First-principles data

formula & space group & system & functional & Drude plasma frequency [eV] \\
\hline
SrLa3Te4 & No. 65 & wavelength: 633, thickness: 10 & PBEsol, from the optical spectrum & 3.87 \\